We ran optB88-vdW//r2SCAN+rVV10 on the reaction [C4H9S]* + LaCp3 → C5H5* + [C4H9S]La(C5H5)2* (LaCp3 = tris(cyclopentadienyl)lanthanum) at a full inhibitor layer of butanethiol (bound by BuSH + OH* → C4H9S* + H2O; 3.3 per nm²) on a-HfO2 with a surface OH coverage of 6.7 per nm² (slab cell with a surface area of 1.19 nm²) (remark: not checked against measurements; in the adsorbed product the ligand only bridges to the surface; one patch of a glass that a learned potential made) and found that its final-state energy with products adsorbed, relative to reactants at infinite separation is -0.73 eV.